## amorphous SiBCN with 8 at.% H (Si28B24N54C8H10 model), reaction B-C + H2 → B-H + H-C of one molecule with one B-C bond, at one 1.55 Å bond picked as typical, with the attacked B bonded to 2 N and 1 C, and the leaving C to 2 B and 2 Si at angles of 99°, 111° and 118° to the bond
PBE0-D3(BJ) on r2SCAN+rVV10 geometries results
remark: barely checked against measurements; the glass is a bond-switching model; other bonds change too; this glass's gap and easiest reactions may be those of defects; probably about 0.2 eV too low, to judge by coupled cluster on molecules
E_TS (vs. free gas + empty glass): 1.98 eV
barrier to reaction from the molecule's energetically most favourable state beside the bond: 2.14 eV

## 4H-SiC (P63mc), N on C's site next to a vacancy of C, 4H polytype, charge -1, on the C site with 4 Si at 1.89 Å and the C site with 4 Si at 1.88 to 1.90 Å, atom: Si with 2 C at 2.15 to 2.16 Å, 3 Si at 2.32 to 2.42 Å and 1 N at 2.67 Å, 1.1 Å from the defect
r2SCAN ΔSCF results
remark: such values missed their lab check; the frozen core may make Si's shifts 10 to 20% too large
Si 2p XPS chemical shift vs. the equivalent site in the defect-free crystal: -1.40 eV
Si 2p BE shift referenced to the mean over Si sites in the pristine host: -1.38 eV
initial-state contribution to the Si 2p core-level shift relative to the same site in the perfect crystal: -0.81 eV
final-state relaxation contribution to the Si 2p BE shift from the perfect-lattice value at the same site: -0.59 eV

## the gas-phase dissociation ZrF4(NHMe2) → ZrF3(NHMe2) + F
r2SCAN-D4//ωB97X-D3(BJ) results
remark: not checked against measurements
ΔE_diss(0 K): 6.73 eV

## N_O in amorphous In-Ga-Zn-O (In:Ga:Zn = 10:1:1), at an O site originally bonded to Ga at 1.86 Å, In at 2.18 Å, In at 2.24 Å, In at 2.28 Å, Fermi level at the conduction band minimum, against ½N2 and ½O2
r2SCAN results
remark: a learned potential made the glass; not checked against measurements, and a related check on crystals missed; one site in one model
charged-state formation energy (q = +1): 5.49 eV
charged-state formation energy (q = -1): 4.01 eV

## TiO2 with a rutile-type crystal structure, (101) film clamped to the lattice of SnO2, space group Pc, the ideal rutile cell's axes, single domain at 0 K and fixed strain
LDA results
remark: the same calculation in r2SCAN+rVV10 missed its lab check; the cell is polar, so this may be a frozen ferroelectric's response; undoped rutile TiO2 comes out much too soft
smallest principal value of the zero-frequency dielectric tensor: 48.4
intermediate principal static dielectric constant: 60.4
largest principal static dielectric constant: 191

## YAG (yttrium aluminium garnet), As_Y center
HSE06 results
remark: the host's gap may be too narrow
transition level ε(0/2+) measured from the VBM: 1.60 eV
transition level ε(0/2+) measured down from the CBM: 4.69 eV

## amorphous InGaZnO4 with 6.9 OH/nm², reaction BuSH → SBu* + H* (by S-H scission; BuSH = butanethiol), 1.16 nm² cell, gas at 10 Pa
transition-state theory on r2SCAN+rVV10 results
remark: this method missed its lab check on sticking probabilities; a lower path may exist; one patch of a glass that a learned potential made; the slab has a lower form; with estimated vibrations
base-10 logarithm of the Arrhenius A factor for reaction from the adsorbed precursor state in s⁻¹ at 250 °C: 12.9
log10 of the first-order rate constant for reaction of the adsorbed species, in s⁻¹, at 250 °C: 8.0

## gas-phase dissociative attachment (e + Rh(SiH3)(CO)2 → CO + Rh(SiH3)(CO)⁻)
PBE0-D3(BJ)//ωB97X-D3(BJ) results
remark: not checked against measurements
thermochemical threshold at 0 K: 0.26 eV

## clean Mo(110) surface, N atom (bonded to 3 Si, and to Mo of the surface) of intact adsorbed trisilylamine, coverage 0.89 per nm²
r2SCAN on r2SCAN+rVV10 geometries results
remark: partly dissociated, with a bond stretched by over 18%; at best metastable, as a reacted form is lower
Bader atomic charge q(N) in the electronic ground state: -2.19 e
Bader charge on core-ionised N, counting the hole's positive charge: -1.73 e
Bader electron gain ΔN of the adsorbate in response to core ionization (overestimates the transferred charge): 0.91

## V_O+H complex in a-InZnO with In:Zn = 5:1, mean over sites
DD-PBE0 results
remark: a learned potential made the glass; not checked against measurements; leaves out levels buried in the valence band, so may be too shallow; some of its traps are shallow in r2SCAN, and may ionise in a larger cell
filled KS defect level referenced to the conduction-band minimum, charge -1: -1.11 eV

## unsupported (112) nanosheet comprising 8 cationic layers of t-HfO2 (P42/nmc), indexed on a 3.6 × 3.6 × 5.2 Å cell, with 4 H2O taken up on each face per 36 Å² cell
r2SCAN+rVV10 results
remark: this method missed its lab check; it may have no barrier to the lower form; only metastable
specific surface energy (mean of both faces, relative to the crystal and free H2O at 0 K): -0.56 J/m²
integral adsorption energy per H2O, starting from the uncovered film (negative for exothermic uptake): -1.500 eV

## hexagonal AlN (aluminium nitride) (P6_3mc, No. 186), wurtzite structure, in shear on (11-20) along [0001], other stresses relaxed
r2SCAN results
τ_true at shear strain γ = 1.4%: 1.74 GPa
τ_true at shear strain γ = 3.5%: 4.34 GPa
τ_true at shear strain γ = 7%: 8.63 GPa
τ_true at shear strain γ = 10.5%: 12.8 GPa
τ_true at shear strain γ = 14%: 16.9 GPa
τ_true at shear strain γ = 17.5%: 20.7 GPa

## bare CoSi2(111) slab whose topmost trilayer is Si–Co–Si, surface Si atom (bonded to 3 Co and 3 Si, and to Co of the adsorbate; 0.1 Å above the adsorbate-free surface's top heavy atom) beside reacted Co2(CO)8 (split into 2 × C4CoO4 (on Co and Si)), coverage 0.91 per nm²
r2SCAN on r2SCAN+rVV10 geometries results
remark: other products may be lower
Bader atomic charge q(Si) in the electronic ground state: 0.51 e
Bader charge on core-ionised Si, counting the hole's positive charge: -0.37 e

## amorphous In-Ga-Zn-O (In:Ga:Zn = 1:1:4), Zn atom (neighbours O at 1.89, 2.01 and 2.46 Å; nearest metal Zn at 2.87 Å; 1.51 Å from the defect) with the most spin in its sphere at an O vacancy holding one H (charge 0; as H on metal; the missing O was bonded to 4 Zn; nearest metals Zn at 1.5 Å, Zn at 2.3 Å, Zn at 2.9 Å, Zn at 3.1 Å and Zn at 3.2 Å)
HSE06 on r2SCAN geometries results
remark: a learned potential made the glass; it may ionize in a larger cell; this form is never the stable one in HSE06
s-projected atomic spin population (PAW sphere): 0.129 electrons
p-orbital spin population in the atom's PAW sphere: 0.061 electrons
on-site d spin population (PAW sphere): -0.001 electrons

## ZrO2:Si (Pca2₁, Si on 6.25% of cation sites), (111) film at +1% biaxial strain, one quasi-random Zr30Si2O64 cell, single domain, axis 1 the long one and 3 along the polarization as counted from fluorite
r2SCAN+rVV10 results
remark: not checked against measurements; the polar phase is strongly distorted
33 component of the piezoelectric stress tensor e: -1.36 C m⁻²
31 component of the piezoelectric stress tensor e: -1.31 C m⁻²
32 component of the piezoelectric stress tensor e: -1.52 C m⁻²
15 component of the piezoelectric stress tensor e: -0.15 C m⁻²
24 component of the piezoelectric stress tensor e: 0.97 C m⁻²

## tetragonal (P42/nmc) ZrO2 doped with 12.5 at.% Ti (cation basis), clamped to the polar phase's (001) plane at 0% biaxial strain, in its own lowest orientation, one quasi-random Zr28Ti4O64 cell
r2SCAN+rVV10 results
remark: the tetragonal cell is distorted, and is tetragonal only on average
cell volume normalised by the number of cation sites: 33.47 Å3
average biaxial film stress σ_f (compressive negative): -1.1 GPa

## the gas-phase ion-pair formation e⁻ + Zr(CH2tBu)Cl3 → ZrCl3⁻ + CH2tBu⁺ (rearranged) + e⁻
r2SCAN-D4//ωB97X-D3(BJ) results
remark: not checked against measurements; a ground state's spin is unsure
thermochemical threshold at 0 K: 7.91 eV

## reaction Al(acac)* → Al* + acac* on Al-terminated θ-CuAl2(001) precovered with 10.9 O per nm², 1.46 nm² cell, acac: acetylacetonate
RPBE//rev-vdW-DF2 results
remark: the layer has a lower arrangement that the search missed; the saddle has no imaginary mode on a rigid slab; the surface itself rearranges; counts from the reactant's rearranged layer; the top may be too high, as its layer is in a higher form than the reactant's; may include a further rebuilding of the surface; the barrier may be too low, as DFT didn't follow the whole path
TS energy shift, covered minus clean surface, gas-referenced: 0.72 eV

## gas-phase reaction Pb(OMe)4 → Pb(OMe)3 + OMe
PBE0-D3(BJ) results
remark: not checked against measurements
bond-breaking enthalpy at 298 K: 143.3 kJ/mol
molar reaction entropy Δ_rS_m at 298 K and 1 bar: 172 J/(mol K)

## zinc-blende ZnS (F-43m), Cl on S's site, in its lowest form at each charge
DD-r2SCAN results
remark: not checked against measurements
elastic dipole P at charge +1, Fermi level at the valence band maximum, with P_ij = P δ_ij (positive for expansion of the host): 4.1 eV

## bare TiN(100), C atom (bonded to 3 H and O; one of 4 alike) of intact adsorbed Hf(OMe)4, coverage 0.86 per nm²
PBEsol ΔSCF on r2SCAN+rVV10 geometries results
remark: its lab check passed, but had no case like this
E_B(C 1s) (E_F = 0, calibrated to one experimental line): 287.11 eV

## neutral He atom interacting with a neutral Ag atom in vacuum, lowest electronic state found, relative to the separate atoms
scalar-relativistic CCSD(T) results
remark: not checked against measurements
V(r = 0.3 Å): 829.2 eV
V(r = 0.35 Å): 572.8 eV
V(r = 0.4 Å): 402.3 eV
V(r = 0.45 Å): 287.9 eV
V(r = 0.5 Å): 210.0 eV
V(r = 0.6 Å): 118.2 eV

## gaseous Ga(OAc)3, name: tris(acetato)gallium
PBE0-D3(BJ)//ωB97X-D3(BJ) results
remark: not checked against measurements
vertical ionization potential: 10.16 eV
IE_ad (rearranged cation structure): 9.34 eV
AEA (anion rearranges): 0.54 eV
vertical detachment energy of the rearranged anion: 3.21 eV

## SiH3(NiPr2)/a-SiO2 (dried surface, strained exposed Si, 1.4 free OH nm⁻²), coverage 0.69 per nm², intact
ωB97M-V//r2SCAN+rVV10 results
remark: the same calculation in r2SCAN+rVV10 missed its lab check; one small patch, and a learned potential made the glass; the surface is metastable, as it has a lower form; at best metastable, as a reacted form is lower in r2SCAN+rVV10
adsorption energy (negative if bound): -1.60 eV

## F adatom on the mixed Al/Ni-terminated NiAl(110) surface, the most weakly bound atom of an adsorbed layer of 10.0 F atoms/nm² (7 per cell), with the others left on the surface, most stable site
rev-vdW-DF2 results
remark: metastable, as a structure with a displaced host atom lies lower
height of F relative to the top atomic plane of the clean surface: 0.90 Å
F–Al NN distance: 1.79 Å
F–Ni NN distance: 2.20 Å
distance from F to its nearest F neighbor in the adlayer: 2.56 Å
Bader charge on F: -0.83 e

## the gas-phase reaction SiH3N(C(CH3)(NCH3))(CH3) → SiH3NC(CH3)(NCH3) + CH3
a collision-limit estimate on PBE0-D3(BJ) with Lindemann falloff results
remark: not checked against measurements; a species has a lower, rearranged form
common logarithm of an upper bound to k in s⁻¹ at 300 °C, N2 bath gas at 100 Pa: -11.4

## amorphous In-Ga-Zn oxide (In:Ga:Zn = 2:1:2), In atom (bonded to 5 O; to 6 O without the defect; 2.37 Å from the defect) at an O vacancy holding one H (charge +1; as H on metal; the missing O was bonded to 3 In and 1 Ga; nearest metals Ga at 1.8 Å, In at 2.4 Å, In at 2.5 Å, In at 2.5 Å and Ga at 3.6 Å)
r2SCAN results
remark: such values missed their lab check, which had only other elements; a learned potential made the glass
¹¹⁵In C_Q: 115 MHz
η_Q: 0.77

## clean (010)-oriented NiSi surface (Pnma convention, b shorter than a and c), surface Ni atom (bonded to 4 Si, and to Cl of the adsorbate; 0.1 Å above the adsorbate-free surface's top heavy atom) beside reacted Si2Cl6 (split into Cl4Si2 (on Ni and Si) and 2 × Cl (on Si)), coverage 0.89 per nm²
r2SCAN on r2SCAN+rVV10 geometries results
remark: the thin slab distorts; the surface is metastable, as it has a lower form; other products may be lower
Bader atomic charge q(Ni) in the electronic ground state: -0.29 e
Bader charge on core-ionised Ni, counting the hole's positive charge: 0.07 e

## gas-phase reaction TiF3 → TiF2 + F
a collision-limit estimate on ωB97M(2)//PBE0-D3(BJ) results
remark: not checked against measurements
log10 of the upper limit to the high-pressure-limit rate constant (s⁻¹) at 200 °C: -50.9
log10 of the upper limit to the high-pressure-limit rate constant (s⁻¹) at 300 °C: -39.0
log10 of the upper limit to the high-pressure-limit rate constant (s⁻¹) at 400 °C: -30.7

## reaction of Pt(CH2CHCH2)2 with N2H4 to form Pt(CH2CHCH2)(NH2NH) and CH3CHCH2 in the gas phase
PBE0-D3(BJ)//ωB97X-D3(BJ) results
remark: the same calculation in ωB97M-V missed its lab check on transition metals' reaction enthalpies
ΔH_r(T = 298 K): 39.1 kJ/mol

## cubic Al3Sc (scandium trialuminide) (Pm-3m, No. 221), suspended (111)-oriented film, 0.71 nm in thickness,, 3 atomic layers, with 3.5 H atoms/nm² adsorbed in an ordered layer on the top face
PBEsol on rescaled r2SCAN geometries results
remark: this method missed its lab check on elements' work functions
(Φ_top + Φ_bottom)/2: 4.22 eV

## gas-phase reaction Ga(triaz) → Ga + triaz, triaz: 1,3-diisopropyltriazenido
a collision-limit estimate on ωB97M(2)//PBE0-D3(BJ) results
remark: not checked against measurements
log10 of the upper limit to the high-pressure-limit rate constant (s⁻¹) at 200 °C: -20.8
log10 of the upper limit to the high-pressure-limit rate constant (s⁻¹) at 300 °C: -14.2
log10 of the upper limit to the high-pressure-limit rate constant (s⁻¹) at 400 °C: -9.6